H_i defect in amorphous In-Si oxide, cation ratio In:Si = 14:1 was studied in DD-PBE0 (remark: a learned potential made the glass; not checked against measurements; some of its traps are shallow in r2SCAN, and may ionise in a larger cell), where its SD over samples of the (+1/-1) charge-transition level between the most stable sites of each charge equals 0.14 eV.